At the PET-OMat-S (machine-learned potential) level, monoclinic C2Ge4PbSi4Sn in Cm (remark: doubtful: the cell and its end members may not have kept one structure) shows an energy of mixing from SnSi2CGe2 and PbSi2CGe2 in the Cm structure of 18.36 meV/atom.